Calculated properties

According to r²SCAN, RhV (P4/mmm) (uniaxial strain ∥ [100]: -1%) has a density of states N(E) averaged over approximately E$_{F}$ ± 0.2 eV of 1.029 states/eV per atom, an avg. Fermi velocity v$_{F}$ of 4.628 10⁵ m/s, an energy difference ΔE with respect to the unstrained lattice of 1.475 meV per atom and a uniaxial stress (tension positive) of -3.357 GPa.
At the GGA-PBEsol level, B$_{6}$P$_{3}$AsSb$_{2}$ (P3m1) shows an isotropic shear modulus μ (Hill approximation) of 113.5 GPa, an aggregate Young's modulus Y (VRH) of 266.4 GPa, an elastic stiffness constant C$_{11}$ of 291.0 GPa, an elastic stiffness constant C$_{12}$ of 64.15 GPa, an elastic stiffness constant C$_{13}$ of 43.56 GPa and an elastic stiffness constant C$_{33}$ of 338.0 GPa.
According to HSE, a 2D form of Mo$_{2}$S$_{2}$SeTe (biaxial strain ε$_{∥}$ = +1.6%) (remark: doubtful) has an ionization potential of 6.13 eV.
At the GGA-PBEsol level, Ni$_{5}$PdPtCo (P4/mmm) (uniaxial strain ∥ [110]: +1%) shows a net spin moment of 0.71 μB per atom.